Calculated properties

With r2SCAN meta-GGA, we obtain for tetragonal Ti₅NbSn₂ in I4/mmm, #139 a mean Bader charge (Ti) of 0.68 e, a mean Bader charge (Nb) of -0.88 e and a mean Bader charge (Sn) of -1.26 e.